Within PBEsol, Pb substituting for Zr in BaZrO3 (I4/mcm) (1 in 8) is found to have a calculated width of the largest electronic gap close to E$_F$ of 2.648 eV and a calculated energy gap between occupied and unoccupied states of 2.648 eV. Experimentally, undoped BaZrO3 (cubic perovskite, Pm-3m) has a band gap of 5.3 eV.